* ZrGeSiN4 in Imma: r2SCAN meta-GGA mass per unit volume 5.489 g/cm³, mean distance to the closest neighbouring atom 1.886 Å, unit-cell parameter a 5.950 Å, unit-cell parameter b 5.970 Å, c lattice constant 8.449 Å, ⟨dNN⟩ (Zr site, 6-fold coordination) 2.155 Å
* titanium monosilicide in P4/mmm: r2SCAN meta-GGA mass per unit volume 4.418 g/cm³, mean distance to the closest neighbouring atom 2.718 Å, unit-cell parameter a 2.733 Å, c lattice constant 3.821 Å, ⟨dNN⟩ (Si site, 12-fold coordination) 2.723 Å; vs lab value: TiSi (Pnma): density 4.21 g/cm³ (X-ray)
* CaYSb in P4/nmm: r2SCAN meta-GGA mass per unit volume 4.613 g/cm³, mean distance to the closest neighbouring atom 3.250 Å, unit-cell parameter a 4.606 Å, c lattice constant 8.507 Å, ⟨dNN⟩ (Y site, 8-fold coordination) 3.256 Å
* FeSi-type ruthenium monosilicide in P2_13, +3% strain applied along the [001] axis: HSE06 hybrid DFT mass per unit volume 8.264 g/cm³, mean distance to the closest neighbouring atom 2.368 Å, shortest bond length from Ru to its first coordination sphere 2.368 Å, longest Ru–neighbour distance in the first coordination sphere 2.891 Å, avg. transverse strain εT -0.959 %; vs lab value: unstrained RuSi (cubic, T^4, P213): density 8.3 g/cm³